Simulation summary

Task: estimate the r2SCAN+rVV10 result for a (100) slab of orthorhombic As4S3 [Pnma, #62].
Answer: surface energy 0.16 J/m²

Q: What does DFT-r2SCAN give for MnGa2Al6 [P-62m]?
A: The density is 4.21 g/cm³, the energy above competing phases is 88 meV/atom, the cohesive energy is 3.40 eV/atom and the states at Fermi level is 0.31 per eV per atom.

Task: estimate the DFT-r2SCAN result for tetragonal Ti5Sr5O13 [P4/m, #83].
Answer: calculated band gap 0.00 eV

Task: estimate the DFT-PBEsol result for a (001) slab of monoclinic Ni7Mg2 [C2/m, #12].
Answer: work function 4.68 eV